Compound, Space group, Method, Remark, RbHgBiBr₆–RbHgBiCl₆ mixing energy (P312 endmembers as reference) [meV/atom]
triclinic RbHgBiBr₃Cl₃, #1, LDA, doubtful: it includes the strain energy of another functional's geometry, 6.179